Compound, Symmetry, Theory, Result
Ag5GaAl6, C2/m, r2SCAN, real part of the dielectric function at 633 nm -21; absorptive part ε2 of the complex permittivity for 633 nm light 20
Na2LiCeBr6, P21/c, r2SCAN+U, first-neighbor distance r(Li–Br) 2.70 Å; first-neighbor distance r(Ce–Br) 2.90 Å; first-neighbor distance r(Na–Br) 3.00 Å
Ruddlesden–Popper Na2Gd2Ti3O10, -, r2SCAN, heat of formation -3.21 eV per atom
intermetallic Sc5Rh2, Ibam, r2SCAN, avg. Bader charge (Sc) 1.32 e; avg. Bader charge (Rh) -3.29 e